| compound | system | method | remark | energy of the transition state relative to the neutral site alone and H2 in the gas [eV] |
|---|---|---|---|---|
| regular Ga-O bond in the near-interface region of HfO<sub>2</sub> on the (0001) surface of GaN | 0.0 Å into the GaN from interface 1, the Ga face, (0001), of GaN against HfO2, total charge 0, reaction: among the atoms of Ga-O + H2, a step that breaks O-Hf, O-Hf, Hf-O, Hf-O, Hf-H, Hf-O, O-Hf and H-H and forms O-H, O-Hf, Hf-O, O-Hf, Hf-O, Hf-O, Hf-H and Hf-O | r²SCAN | one path at one site in one model; a more direct path may be much lower; may include a change elsewhere in the stack; the top is that of the reactants' approach, before the bond breaks; not checked against measurements | 1.05 |
| S vacancy near the a-HfO<sub>2</sub>/monolayer-MoS<sub>2</sub> interface | 1.5 Å into the monolayer MoS2 from interface 2, total charge 0, reaction: the S vacancy + H2 → 2 H on its cations | HSE06+D3(BJ) | one path at one site in one model; a lower spin state wasn't relaxed; not checked against measurements | 0.51 |